When a Pd substitutional on Pt in trigonal In3Pt2Ca3 (space group P31m) (1 in every 6 substituted) is calculated with r2SCAN+rVV10+SOC, the substitution energy is 0.31 eV.
When a Hf substitutional on Bi in trigonal Bi2SrO6 (space group P-31m) (1 in every 6 substituted) is calculated with TM, the substitution energy is -5.56 eV.
When a Rh substitutional on Mo in wolframite-type nickel(II) molybdate (1 in every 8 substituted) is calculated with r²SCAN (remark: not the ground state), the substitution energy is 6.65 eV.
When a Li substitutional on Cu (4-fold site) in paramelaconite (Cu4O3) (1 in every 16 substituted) is calculated with r²SCAN, the substitution energy is -2.00 eV.
We ran rev-vdW-DF2 on a Bi substitutional on Y (next to 5 P and 1 Se) in tetragonal Y4P3Se (space group I4/mmm) (1 in every 16 substituted) (remark: doubtful: it includes the strain energy of another functional's geometry) and found that its substitution energy is 4.41 eV.
When a C substitutional on N (next to 3 Zr) in rhombohedral Zr3Si3N8 (space group R3) (1 in every 16 substituted) is calculated with GGA-PBEsol, the substitution energy is 4.38 eV.
When a Nb substitutional on Ta (site 1 of 3) in 4H(a)-tantalum(IV) selenide (1 in every 12 substituted) is calculated with GGA-PBEsol (remark: doubtful: it includes the strain energy of another functional's geometry), the substitution energy is -0.11 eV.
We ran MACE-MPA-0+D3(BJ) (machine-learned potential) on a Hf substitutional on Ga in rhombohedral gallium monosulfide (GaS) (space group R-3m) (1 in every 14 substituted) and found that its substitution energy is -0.24 eV.
When a Ga substitutional on Al in antiperovskite AlTi3C (1 in every 8 substituted) is calculated with HSE, the substitution energy is -0.17 eV.
We ran PET-OMat-S (machine-learned potential) on a Sn substitutional on Sb in tetragonal ScSbO4 (space group I4_1md) (1 in every 4 substituted) and found that its substitution energy is 1.07 eV.
We ran r2SCAN+D3(BJ) on Mg substituting for Ca in Ca2Bi2Se5 (space group P-3m1) (1 in 8) and found that its substitution energy is 1.90 eV.
We ran HSE on a Cu substitutional on Ni in cubic Ni4FeZr (space group F-43m) (1 in every 16 substituted) (remark: doubtful: it includes the strain energy of another functional's geometry) and found that its substitution energy is 0.18 eV.
When Ni substituting for Co in Be4CoAl (space group F-43m) (1 in 8) is calculated with SevenNet-0 (machine-learned potential), the substitution energy is 0.19 eV.
We ran HSE on a Mn substitutional on Fe in tetragonal In8FeLa2 (space group P4/mmm) (1 in every 4 substituted) (remark: not the ground state) and found that its substitution energy is -0.64 eV.
We ran PET-OMat-S (machine-learned potential) on a Cu substitutional on Ni in tetragonal Au2NiSc3 (space group P4/mmm) (1 in every 4 substituted) and found that its substitution energy is 0.44 eV.
When a Sc substitutional on Hf (site 4 of 4) in monoclinic TiHf7C8 (space group C2/m) (1 in every 14 substituted) is calculated with SevenNet-0 (machine-learned potential), the substitution energy is 0.90 eV.
We ran GGA-PBEsol on a Ba substitutional on Zr in orthorhombic zirconium(IV) oxide (ZrO2) (space group Pca2_1) (1 in every 16 substituted) (remark: doubtful: two programs disagree under PBEsol) and found that its substitution energy is 7.22 eV.
We ran GGA-PBEsol on a Mo substitutional on Sb in triclinic Y6Sb2As3Te (space group P-1) (1 in every 6 substituted) and found that its substitution energy is 6.01 eV.
We ran PET-OMat-S (machine-learned potential) on a Co substitutional on Ni in monoclinic Ni2Ti3Si4 (space group C2/m) (1 in every 8 substituted) and found that its substitution energy is 0.06 eV.
We ran GGA-PBEsol on a N substitutional on O (next to 2 Sc and 2 Y) in orthorhombic Sc2YO4 (space group Cmcm) (1 in every 24 substituted) and found that its substitution energy is 2.40 eV.
We ran GGA-PBEsol on a Cd substitutional on Ag in tetragonal AgLa5 (space group P4/mmm) (1 in every 4 substituted) and found that its substitution energy is -0.10 eV.
We ran PET-OMat-S (machine-learned potential) on In substituting for Sb in YPd6Sb (space group P4/mmm) (1 in 4) and found that its substitution energy is -0.55 eV.
We ran r2SCAN+rVV10 on an In substitutional on Ag (7-fold site) in rhombohedral Ag8LaTe6 (space group R-3) (1 in every 16 substituted) and found that its substitution energy is -0.74 eV.
When a Sb substitutional on Te (site 1 of 2) in monoclinic In3Sc2YTe6 (space group C2/m) (1 in every 18 substituted) is calculated with HSE, the substitution energy is 1.16 eV.
We ran r2SCAN+rVV10 on Nb substituting for Sc in ScZr3Ru4 (space group R-3m) (1 in 4) and found that its substitution energy is 0.77 eV.
We ran HSE on a C substitutional on Se (site 3 of 3) in wurtzite-stannite Cu2MgSiSe4 (1 in every 16 substituted) (remark: doubtful: it includes the strain energy of another functional's geometry) and found that its substitution energy is 4.61 eV.
When a Nb substitutional on Ti (12-fold site) in trigonal Ti2As (space group P31m) (1 in every 18 substituted) is calculated with r²SCAN, the substitution energy is 0.83 eV.
We ran MACE-MPA-0 (machine-learned potential) on a Be substitutional on Au (next to 10 Au and 2 Sn) in zeta′-SnAu5 (1 in every 20 substituted) and found that its substitution energy is 0.26 eV.
We ran HSE on an Ag substitutional on Ir in cubic NiIrNbMg (space group F-43m) (1 in every 8 substituted) and found that its substitution energy is 2.11 eV.
We ran HSE on a Pd substitutional on Mg (4-fold site) in orthorhombic dimagnesium silicate (Mg2SiO4) (space group Cmc2_1) (1 in every 12 substituted) and found that its substitution energy is 5.59 eV.
When a Bi substitutional on Sn in rhombohedral SnHfCd2O6 (space group R3) (1 in every 4 substituted) is calculated with optPBE-vdW (remark: doubtful: it includes the strain energy of another functional's geometry), the substitution energy is 2.59 eV.
When a Hf substitutional on Al in orthorhombic Al2Ru (space group Fddd) (1 in every 16 substituted) is calculated with MACE-MPA-0 (machine-learned potential), the substitution energy is 0.82 eV.